Task: estimate the rev-vdW-DF2 result for nickel gallium sulfide [#12].
Answer: largest spin moment on one atom 1.090 μB

Task: estimate the MACE-MPA-0 (machine-learned potential) result for PtFeNi₂ [#123].
Answer: energy of mixing from NiFe and NiPt in the P4/mmm structure -94.40 meV/atom